Calculated properties

We ran HISS on O on C's site with added H near the interface of nitrided SiO2 on the polar faces of 4H-SiC (0.9 Å from interface 1 into the 4H-SiC, Si-face (0001) 4H-SiC in contact with nitrided SiO2) (remark: one site in one model; shallow levels aren't counted) and found that its stable charge with the Fermi level at the VBM of 4H-SiC is 3 e and its stable charge with the Fermi level at the CBM of 4H-SiC is -1 e.